First-principles data

When the aqueous cleavage of the Si-O bond of SiF3-OSi(NH2)3 (a cluster model of silicon oxynitride) by HF2⁻ (3 further explicit waters, etchant at 1 mol/L, a second alternative to the lowest path found, associative path) is calculated with PBE0-D3(BJ)/SMD//B3LYP-D4 (remark: this method missed its lab check; rough, as a constrained structure stands in for a saddle), the Gibbs energy of activation at 25 °C taken as the largest increase from the reactants or any preceding minimum is 60.3 kJ/mol.
When hydrogen interstitial defect in a-Ga-Zn-O, Ga/Zn = 1/5 (number of atoms: 150, sample index: 4, Fermi level: CBM, reference: ½H2) is calculated with DD-PBE0 (remark: a learned potential made the glass; not checked against measurements; includes a lasting rearrangement of the glass), the formation energy of a hydroxyl with two nearby trapped electrons at the most stable site in charge state -1 is -0.24 eV.
We ran ωB97M-V//ωB97X-D3(BJ) on gaseous BH(NEt2) (name: (diethylamido)hydridoboron) and found that its cation energy change on optimisation from the neutral molecule's geometry is -1.32 eV.
We ran r2SCAN+rVV10 on a top Li atom (originally bonded to 5 F) carrying 1 acac (the surface has 1 F fewer) on LiF(100) surface (surface unit cell of 1.18 nm²) and found that its net Bader charge on the Li atom is 0.92 e, its combined Bader charge of the ligands is -0.92 e, its Δz of the Li atom (positive outward) is 0.09 Å, its minimum Li-surface bond length is 1.93 Å and its number of bonds anchoring the lithium atom to the surface that remain is 4.
We ran HSE06 on r2SCAN+rVV10 geometries on a vacuum-separated Hf0.5Zr0.5O2 (111) slab containing 3 cation planes and constructed from the non-centrosymmetric orthorhombic structure (space group Pca2_1) (spontaneous polarization along c, Hf/Zr/Hf/Zr plane sequence, 1 OH⁻/45 Å² added to the + face, 1 H⁺/45 Å² to the − face) (remark: not checked against measurements; sensitive to the arrangement of H) and found that its vacuum level step across the film (positive-polarization side minus negative-polarization side) is 0.46 eV and its IP − IP_bare (each from the bulk valence band edge and averaged over both faces) is -0.62 eV.
When MoCl5 adsorbed on a full inhibitor layer of butylphosphonic acid (bound by BuPO3H2 + OH* → PC4H10O3* + H2O; 4.7 per nm²), less one molecule per cell, on amorphous Ta2O5 with 4.7 OH per nm² (1.27 nm² cell, gas at 10 Pa) is calculated with transition-state theory on HSE06-D3(BJ)//r2SCAN+rVV10 (remark: not checked against measurements; one patch of a glass that a learned potential made; the reference layer relaxed to a lower form; the slab has a lower form; with estimated vibrations), the base-10 logarithm of the equilibrium fractional coverage of the intact adsorbate at 400 °C, without reactions is -4.1.
When a single Co adatom on Pt(111) (unreacted with the surface) is calculated with RPBE (remark: the same calculation in r2SCAN+rVV10 missed its lab check), the adatom adsorption energy vs. free atom, sign chosen so that positive means bound is 3.41 eV.
When lead replacing gallium (PbGa) in GaN (overall spin moment 0 μB when the defect charge is +1, 1 μB when it is 0) is calculated with HISS + one-dimensional multiphonon theory with HSE06 coupling (remark: from an extrapolated curve; near or past the s-wave limit, so it only shows fast capture; such values missed their lab check badly, and real capture can be far faster), the σ_n (direct multiphonon, 300 K, q = +1) is 1.9e-12 cm².
We ran r2SCAN+rVV10 on perovskite NaTaO3 ((001) film at -3% biaxial strain, space group Pna21) (remark: not checked against measurements) and found that its O contribution to the valence band maximum is 0.98, its proportion of the conduction band edge derived from tantalum states is 0.93 and its proportion of the conduction band edge derived from oxygen states is 0.07.
We ran HSE06 on r2SCAN geometries on an In atom (neighbours O at 2.08, 2.09, 2.12, 2.16 and 2.18 Å; nearest metal Zn at 2.94 Å; 5.31 Å from the defect) at an O vacancy (charge +1; the missing O was bonded to 3 In and 1 Zn; nearest metals In at 1.9 Å, Zn at 2.2 Å, In at 2.5 Å, In at 2.8 Å and In at 2.9 Å) in a-InGaZnO4 (low density, 5.53 g/cc) (remark: not checked against measurements; a learned potential made the glass; this method's Ga and In couplings were 30 to 70% too small in two measured radicals; the isotropic part lacks core polarization; this form is never the stable one in HSE06) and found that its A_iso(¹¹⁵In) is 142 MHz, its ¹¹⁵In hyperfine interaction along the principal axis of weakest coupling is 138 MHz, its ¹¹⁵In HFCC (intermediate-magnitude principal component) is 138 MHz and its A_max(¹¹⁵In) (hyperfine principal value of largest magnitude) is 150 MHz.
We ran r²SCAN on an O atom (bonded to 3 In and 1 Zn at 2.03 to 2.32 Å) in amorphous In-Ga-Zn oxide (In:Ga:Zn = 3:1:1) (defect-free, quenched sample 1) (remark: such values missed their lab check; a learned potential made the glass) and found that its C_Q(¹⁷O) is -2.32 MHz and its quadrupole asymmetry parameter η is 0.27.
We ran harmonic transition-state theory on r2SCAN+rVV10//rev-vdW-DF2 on the reaction Ru(EtCp)(dmpd)* → Ru(CH3C(CH)CHC(CH2)CH3)(EtCp)* + H* on Ru(0001) precovered with 10.1 H per nm² (1.59 nm² cell, dmpd: 2,4-dimethylpentadienyl) (remark: the same calculation in rev-vdW-DF2 missed its lab check on clean surfaces' barriers; the search may have missed a lower arrangement of the layer; may be too fast, as any rise to the separated fragments isn't counted) and found that its log10 of the forward rate constant in s⁻¹ at 200 °C is 9.3, its log10 of the forward rate constant in s⁻¹ at 300 °C is 9.9 and its log10 of the forward rate constant in s⁻¹ at 400 °C is 10.4.
We ran optB86b-vdW on r2SCAN geometries on rhodium diffusion via vacancies in TiSi2 (Fddd, #70) (at a Ti lattice site with a paired Ti vacancy, cell axes ordered a < b < c, rich limits bounded by the pure elements or by spontaneously forming vacancies, no competing compounds included) (remark: the same calculation in r2SCAN missed its lab check; an upper bound; diffusion in real samples may be far faster) and found that its Q with thermal equilibrium vacancies (Ti-rich limit) is 7.44 eV and its Q with thermal equilibrium vacancies (Si-rich limit) is 5.79 eV.
When the first transition state in the aqueous cleavage of the P-O bond of PO(OH)2-OSi(OH)3 (a cluster model of phosphosilicate glass) by HF (3 further explicit waters, etchant at 1 mol/L, associative path; at this point: P-F forms and H transfer) is calculated with B3LYP-D4/C-PCM, the P(central)–O(leaving) bond length is 1.574 Å, the imaginary frequency magnitude is 187 cm⁻¹, the length of the partially formed P-F bond is 2.022 Å and the ∠(forming bond, bond to LG) is 84 °.
We ran ωB97M-V/SMD//B3LYP-D4 on the transition state in the aqueous cleavage of the Si-C bond of Si(CH3)3-CH3 (a cluster model of a low-k organosilicate) by F⁻ (3 further explicit waters, etchant at 1 mol/L, direct path with no adduct; at this point: Si-F forms, Si-C breaks and 2 H transfers) and found that its Si–C(leaving group) Wiberg bond index is 0.21, its IAO net charge q(Si) of the central atom is 1.53 e, its charge of the departing C atom in the intrinsic atomic orbital basis is -0.99 e and its Wiberg bond index (WBI) for the incipient Si–F bond is 0.46.
We ran PBEsol on HSE06 geometries on an O vacancy (charge 0; 0.5 Å into the amorphous SiO2 from the interface; nearest its centre are Si at 1.3 Å, Al at 1.5 Å and O at 2.5 Å) in a stack of amorphous SiO2 with an amorphous Al2O3 overlayer (remark: atoms' shifts narrowly missed their lab check; one small model of the interface) and found that its defect-induced O 1s core-level binding energy shift (initial-state approximation, single atom at 2.6 Å from the defect centre, highest-valued of 3 groups there) is 0.20 eV, its defect-induced initial-state O 1s core-level shift for one atom 2.7 Å from the defect center is 0.01 eV, its initial-state O 1s BE shift due to the defect for the atom with the lower of 2 distinct values 2.9 Å from its center is 0.02 eV, its defect-induced chemical shift of the oxygen 1s binding energy (initial state, one atom, higher-valued of 2 environments at 2.9 Å from the defect centre) is 0.22 eV, its defect-induced initial-state Al 2p core-level shift for one atom 3.2 Å from the defect center is -0.06 eV and its defect-induced initial-state Al 2p core-level shift for one atom 3.3 Å from the defect center is 0.03 eV.
We ran HISS on the technetium interstitial (Tc_i) in Si (overall spin moment 1 μB when the defect charge is 0, 2 μB when it is -1) (remark: such values missed their lab check) and found that its reorganisation energy λ for q = 0, starting at the q = -1 equilibrium geometry is 0.02 eV, its Huang–Rhys factor for lattice relaxation after the charge-state change -1 → 0, evaluated in charge state 0 is 0.65, its ħΩ (charge 0, 0/-1 configuration coordinate) is 29 meV, its reorganisation energy λ for q = -1, starting at the q = 0 equilibrium geometry is 0.02 eV, its Huang–Rhys factor for lattice relaxation after the charge-state change 0 → -1, evaluated in charge state -1 is 0.65 and its ħΩ (charge -1, 0/-1 configuration coordinate) is 29 meV.
When nitrogen replacing oxygen neighboring nitrogen replacing oxygen (NO–NO) in β-Ga2O3 (charge 0, on the O site with 3 Ga at 1.84 to 1.94 Å, atom: N with 1 N at 1.54 Å and 3 Ga at 1.94 to 2.03 Å, part of the defect) is calculated with r²SCAN, the ground-state partial charge on nitrogen from Bader analysis is -1.07 e.
When the (11-20) prismatic stacking fault in InN (P6_3mc, #186) (1/2[1-101] translation across the fault plane) is calculated with HSE06 on r2SCAN geometries (remark: not checked against measurements), the planar fault energy is 646 mJ/m².
We ran r2SCAN ΔSCF on interstitial H next to interstitial O in α-quartz SiO2 (P3221) (charge -1, atom: Si with 5 O at 1.67 to 1.75 Å, 1.4 Å from the defect) (remark: such values missed their lab check; the frozen core may make Si's shifts 10 to 20% too large) and found that its Si 2p core-level shift relative to the perfect crystal is -1.77 eV, its Si 2p initial-state CLS vs. defect-free bulk is -1.60 eV and its ΔE_B(Si 2p) due to final-state effects (vs. the pristine host) is -0.17 eV.
When the reaction O-H* + Mo(PhEt)2 → O-Mo(PhEt)(PhEt·H)* (Mo(PhEt)2 = bis(ethylbenzene)molybdenum) on OH-terminated amorphous TiO2 (4.1 OH nm⁻²) (1.46 nm² surface unit cell) is calculated with optB88-vdW//r2SCAN+rVV10 (remark: r2SCAN+rVV10 missed its lab check on barriers; a lower path may exist; a spin crossing wasn't calculated; a structure isn't fully relaxed; an electron probably moves on adsorption; its electronic state is in doubt; one patch of a glass that a learned potential made; the adsorbed molecule is an ion; the path was followed in a higher electronic state), the barrier height measured from the adsorbed state is 1.43 eV.
We ran ωB97M-V/SMD//B3LYP-D4 on the second activated complex formed as water breaks the Si–N bond of Si(NHSiH3)2(OH)-NHSiH3 (a cluster mimicking silicon nitride) with the help of H2SO4 in an aqueous medium (3 further explicit waters, etchant at 1 mol/L, its parts already together, associative path; at this point: H transfer) and found that its Si–N(leaving group) Wiberg bond index is 0.44, its IAO net charge q(Si) of the central atom is 1.75 e and its charge of the departing N atom in the intrinsic atomic orbital basis is -0.93 e.
We ran r2SCAN+rVV10 on the removal of one surface atom as CuBr(g) on initially bare Cu(100), after adsorbing 7.9 Br per nm² (1.01 nm² cell) (remark: not checked against measurements; an upper bound) and found that its ΔE_removal at the most favorable site found, with any ligands drawn from the surface is 3.88 eV.
When MoOF4 adsorbed on the Mo(110) surface precovered with 10.7 × 10^14 H atoms/cm² (1.12 nm² surface supercell) is calculated with RPBE//rev-vdW-DF2 (remark: the same calculation in rev-vdW-DF2 missed its lab check on clean surfaces), the adsorbate binding energy (negative = attractive) is -1.34 eV.
We ran scalar-relativistic PBE0 on an isolated pair of neutral He and Si atoms (lowest electronic state found, head-on collision, by centre-of-mass energy) (remark: not checked against measurements) and found that its classical turning point at 1 eV is 1.526 Å, its classical turning point at 3 eV is 1.239 Å, its classical turning point at 10 eV is 0.973 Å, its classical turning point at 30 eV is 0.753 Å, its classical turning point at 100 eV is 0.522 Å and its classical turning point at 300 eV is 0.3161 Å.
We ran HSE06 on r2SCAN+rVV10 geometries on gallium-doped Al0.67Sc0.33N, hexagonal BN-like polymorph with planarity enforced, 8.33% cation-site doping (in-plane cell vectors of the wurtzite phase's (0001) plane scaled by -1% biaxial strain, one special quasi-random Al28Sc16Ga4N48 cell) (remark: not checked against measurements) and found that its energy relative to the wurtzite film is 313.8 meV per formula unit.
When InCp adsorbed on fluorinated bixbyite In2O3(111), with 10.1 F per nm² (coverage 0.56 per nm², intact) is calculated with ωB97M-V//r2SCAN+rVV10 (remark: not checked against measurements; one of several forms of this termination; a bond of the surface opens), the electronic adsorption energy ΔE_ads, exothermic negative is -1.45 eV.
We ran r2SCAN+rVV10//rev-vdW-DF2 on HCl* dissociation into Cl* + H* over Si-terminated PtSi(011) (axis order b < a < c) (remark: the same calculation in rev-vdW-DF2 missed its lab check) and found that its forward activation barrier from the adsorbed reactant is 0.11 eV and its transition-state level on the energy profile, with the gas-phase reactant as zero is -0.15 eV.
When the gas-phase dissociative ionization e⁻ + W(PF3) → W⁺ + PF3 + 2 e⁻ is calculated with r2SCAN-D4//ωB97X-D3(BJ) (remark: not checked against measurements; a ground state's spin is unsure), the E_th (thermochemical, 0 K) is 9.00 eV.
We ran PBE0-D3(BJ)//ωB97X-D3(BJ) on the gas-phase dissociative ionization e⁻ + GaCl(NMe2)2 → GaCl(NMe2)⁺ + NMe2 + 2 e⁻ (remark: not checked against measurements) and found that its E_th (thermochemical, 0 K) is 10.19 eV.
When a single Ge adatom on bare Ge(100), with buckled dimers (p(2×2)) is calculated with r2SCAN+rVV10, the shortest interatomic distance to Ge at the top of the lowest hopping barrier is 2.38 Å, the transition-state height above the clean surface's topmost atom, for the lowest-barrier hop is 1.21 Å, the net Bader charge at the saddle point of the lowest-energy hopping path is 0.23 e and the magnitude of the Hirshfeld atomic spin population N↑ − N↓ of the adatom at the easiest hop's saddle point is 0.00 μB.
We ran r²SCAN on an O vacancy near the interface of amorphous HfO2 on amorphous Al2O3 (1.9 Å into the amorphous Al2O3 from interface 2, at a site bonded to 3 Al + 1 Hf, Fermi level at the VBM of amorphous HfO2, against O2 molecules) (remark: one site in one model; not converged with the cell's size; not checked against measurements) and found that its defect formation energy in charge state +1 is 4.04 eV.